We ran r2SCAN+rVV10 on Si replacing Ge in Fe6BGe2 (P-62m, No. 189) (substituted fraction x = 1/6) (remark: doubtful: it includes the strain energy of another functional's geometry) and found that its substitution energy E_sub is -0.68 eV.
When Se replacing S in AuAg2S2 (I4/mmm, No. 139) (substituted fraction x = 1/10) is calculated with rVV10, the substitution energy E_sub is 0.26 eV.